DFT results

When a surface Cu atom (bonded to H and 9 Cu, and to Si of the adsorbate; level with the adsorbate-free surface's top heavy atom; one of 3 alike) beside intact adsorbed Si3H8 on bare Cu(111) (coverage 1.14 per nm²) is calculated with PBEsol ΔSCF on r²SCAN+rVV10 geometries (remark: its lab check passed, but had no case like this; partly dissociated, with a bond stretched by over 18%), the core-level Cu 2p3/2 binding energy (from the Fermi level, calibrated to one measured line) is 933.26 eV and the core-level Cu 2p3/2 binding-energy shift (relative to the substrate's own line) is 0.44 eV.